With r2SCAN+rVV10, we obtain for a (10-12) slab of MnCd2Te3 [P3m1, No. 156] a γ_surf of 0.5 J/m2. With r2SCAN+D4, we obtain for Bi2Te [P-3m1, No. 164] a B_0 of 32 GPa. Calculations on CuSi2P3 [Cc, No. 9] with a fit to the RPA's screening (on r2SCAN's bands) yield a range-separation parameter μ of 1.28 Å⁻¹. With r2SCAN+U, we obtain for a (-111) slab of BaCuO4 [P-1, No. 2] a γ_surf of 0.4 J/m2. Calculations on CuPS [Pnma, No. 62] with r²SCAN (remark: without scattering by electrons) yield a κ_L (avg., isotopically pure, 300 K, r2SCAN-BTE) of 10.05 W m-1 K-1. With r2SCAN+rVV10, we obtain for Ba2Si5N8 [Pmn21] a B_0 of 176 GPa. Calculations on orthorhombic ZnGeN2 with a fit to the RPA's screening (on r2SCAN's bands) yield a range-separation parameter μ of 1.41 Å⁻¹. Calculations on GaHg2AgS4 [Pmn21, No. 31] with HSE yield a volume per atom of 24 A^3/atom. With r2SCAN+U, we obtain for MnCa3O4 [C2/m, No. 12] a highest magnetic moment on any atom of 4.34 Bohr magnetons, a spontaneous magnetization of 0.00 T and an energy advantage of parallel spin alignment over the best alternative arrangement of -3 meV per magnetic atom. Calculations on Hg12Mg [Im-3, No. 204] with r2SCAN, with independent particles yield a film extinction coefficient at 248 nm of 1.94 and a 248 nm refractive index (RI) of the film of 0.48. With r2SCAN+rVV10, we obtain for Al3ZnZr2 [R-3m, No. 166] a ΔH_f of -0.6 eV/atom. Calculations on Ga9Mg2La3 [Immm, No. 71] with GGA-PBEsol yield a ΔH_f of -0.5 eV/atom. With r²SCAN, we obtain for the (010) surface of Ag2CdSiS4 [Pmn21] an E_vac − E_VBM of 5.7 eV. Calculations on Ga3LaBaO7 [Cmm2, No. 35] with derived from AMSET without the carriers' screening of phonons (r2SCAN's bands fitted to HSE06's, with spin-orbit coupling), and from the phonons' Boltzmann equation (r2SCAN) yield a peak n-type ZT at 900 K with the lattice thermal conductivity scaled from 300 K of 0.177. Calculations on BaCuZnF7 [P21/c] with r2SCAN+U yield a highest magnetic moment on any atom of 1.21 Bohr magnetons, a spontaneous magnetization of 0.00 T and an energy advantage of parallel spin alignment over the best alternative arrangement of -1 meV per magnetic atom. Calculations on Ni4TiGeO8 [F-43m] with r2SCAN+U yield a Debye average elastic wave velocity (v_m) of 4.24 km/s, a maximum sound velocity over all directions of 7.51 km/s, a slowest speed of sound in any crystal direction of 3.57 km/s, a longitudinal acoustic impedance of the polycrystalline aggregate of 41.6 MRayl and an amorphous limit of the lattice thermal conductivity at 300 K from the Cahill model of 1.37 W m-1 K-1. Calculations on Cu2In2TeS3 [C2] with r2SCAN+rVV10 yield a G-modulus of 25 GPa and a Young's modulus E of 67 GPa. With r2SCAN+U, we obtain for a (01-12) slab of alpha-quartz BeF2 a γ_surf of 0.8 J/m2. Experiment gives Al3Nb (DO22, I4/mmm) a density of 4.5 g/cm³ (approximate). Calculations on D022 Al3Nb [I4/mmm, No. 139] with r2SCAN+rVV10 yield a theoretical density of 4.60 g/cm3, a signed distance to the hull of all other phases (positive above) of -79 meV atom⁻¹, a cohesive energy E_c of 4.98 eV/atom and a total DOS at the Fermi energy of 0.13 per eV per atom. With r²SCAN, we obtain for Sb3O3Se [R-3, No. 148] a ΔH_f of -0.9 eV/atom. With r²SCAN, we obtain for Sc6Se2S [P21/c] a theoretical density of 4.06 g/cm3, a signed distance to the hull of all other phases (positive above) of 64 meV atom⁻¹, a cohesive energy E_c of 4.82 eV/atom and a total DOS at the Fermi energy of 0.69 per eV per atom. Calculations on AlZnAsS [R3m, No. 160] (temperature: 300) with Boltzmann equation in the hybrid HSE06 yield a mean phonon thermal conductivity at 300 K from Boltzmann transport with the HSE06 hybrid functional of 17.92 W m-1 K-1, a phonon thermal conductivity κ_ph in the direction where it is lowest, from the Boltzmann equation with HSE06 at 300 K of 17.86 W m-1 K-1, a κ_L anisotropy (max/min) at 300 K from the HSE06 phonon BTE of 1.00, a mean relative phonon linewidth at 300 K (BTE, HSE06) of 1.00 % and a relative weight of the Wigner coherence term in κ_lat at 300 K (BTE with the HSE06 hybrid functional) of 1.00 %. With optB86b-vdW, we obtain for Cu5Ge [R32] a theoretical density of 8.82 g/cm3, a signed distance to the hull of all other phases (positive above) of -3 meV atom⁻¹ and a total DOS at the Fermi energy of 0.30 per eV per atom. Calculations on Al2Cu2Se3S [C2, No. 5] with r²SCAN yield a high-frequency dielectric constant ε_∞ (r2SCAN) of 6.71.